Task: estimate the r²SCAN result for zinc chloride (Pna2_1).
Answer: hole conductivity effective mass (directional harmonic mean) 1.402 m_e

Task: estimate the GGA-PBEsol result for TiNiSi (F-43m).
Answer: hole conductivity effective mass (directional harmonic mean) 1.137 m_e, polycrystalline shear modulus in the Voigt-Reuss-Hill approximation 100.3 GPa, polycrystalline Young's modulus (Hill) 251.7 GPa, C11 288.6 GPa and C12 111.7 GPa

Q: What does PBE+D3(BJ) give for a freestanding sheet of MoWS4 (Cm) (1 monolayer)?
A: The hole conductivity effective mass (directional harmonic mean) is 0.494 m_e.

Q: What does GGA-PBE give for In3AlMg2S8 (R-3m)?
A: The hole conductivity effective mass (directional harmonic mean) is 0.738 m_e, the polycrystalline shear modulus in the Voigt-Reuss-Hill approximation is 26.64 GPa, the polycrystalline Young's modulus (Hill) is 70.56 GPa, the maximum phonon frequency at Γ (simulation cell) is 350.4 1/cm and the enthalpy of mixing ΔH_mix from the Fd-3m end members MgIn2S4 and MgAl2S4 is 13.78 meV/atom.

Q: What does GLLB-SC give for SnZnPAs (Cc)?
A: The hole conductivity effective mass (directional harmonic mean) is 0.116 m_e.

Task: estimate the r²SCAN result for AlNaSSe (R3m) (remark: doubtful).
Answer: hole conductivity effective mass (directional harmonic mean) 0.512 m_e

Q: What does r²SCAN give for V2ZnMgF10 (C2) (remark: doubtful)?
A: The hole conductivity effective mass (directional harmonic mean) is 6.987 m_e.

Task: estimate the SCAN result for a freestanding sheet of epsilon-molybdenum trioxide (2 monolayers).
Answer: hole conductivity effective mass (directional harmonic mean) 1.169 m_e

Q: What does mBJ give for AlLuLa2O6 (C2/m)?
A: The hole conductivity effective mass (directional harmonic mean) is 1.711 m_e.

Q: What does GGA-PBE give for Al4Ga2InYO12 (R3) (remark: doubtful)?
A: The hole conductivity effective mass (directional harmonic mean) is 2.622 m_e.

Task: estimate the GGA-PBE result for Ag6BiSbSe6 (R3).
Answer: hole conductivity effective mass (directional harmonic mean) 0.474 m_e and enthalpy of mixing ΔH_mix from the R3c end members Ag3SbSe3 and Ag3BiSe3 0.225 meV/atom

Task: estimate the LDA result for In2SeS (P6_3mc).
Answer: hole conductivity effective mass (directional harmonic mean) 0.135 m_e

Task: estimate the GGA-PBE result for GaAlIn2O6 (Cm) (remark: doubtful).
Answer: hole conductivity effective mass (directional harmonic mean) 8.390 m_e

Task: estimate the GGA-PBE result for a sheet of WMoSSe3 (Cm) (1 layer).
Answer: hole conductivity effective mass (directional harmonic mean) 0.540 m_e

Task: estimate the GLLB-SC result for Cd2AsPSe6 (R3).
Answer: hole conductivity effective mass (directional harmonic mean) 0.921 m_e

Q: What does r2SCAN+rVV10 give for BiSbSe2Te (R3m)?
A: The hole conductivity effective mass (directional harmonic mean) is 0.305 m_e.

Task: estimate the mBJ result for TiHfPbSrO6 (I-4) (remark: doubtful).
Answer: hole conductivity effective mass (directional harmonic mean) 1.237 m_e

Q: What does LDA give for AlGa2InP4 (Amm2)?
A: The hole conductivity effective mass (directional harmonic mean) is 0.226 m_e.

Task: estimate the LDA result for Bi3SbSe3Te3 (Pm) (remark: doubtful: the gap is so narrow that the bands may be inverted).
Answer: hole conductivity effective mass (directional harmonic mean) 0.100 m_e

Q: What does non-SCC DFTB+LJ (tight binding) give for boron nitride (P-6m2) (remark: doubtful)?
A: The hole conductivity effective mass (directional harmonic mean) is 0.966 m_e.

Task: estimate the LDA result for Ga3ScO6 (R3) (remark: doubtful).
Answer: hole conductivity effective mass (directional harmonic mean) 1.843 m_e

Task: estimate the GGA-PBEsol result for Au2SbAsO8 (C2).
Answer: hole conductivity effective mass (directional harmonic mean) 2.175 m_e

Q: What does GGA-PBEsol give for CsK3Se5S (P1) (remark: doubtful)?
A: The hole conductivity effective mass (directional harmonic mean) is 1.831 m_e.

Task: estimate the PBE+D3(BJ) result for PbCsI2Cl (P4/mmm).
Answer: hole conductivity effective mass (directional harmonic mean) 0.146 m_e and maximum phonon frequency at Γ (simulation cell) 131.3 1/cm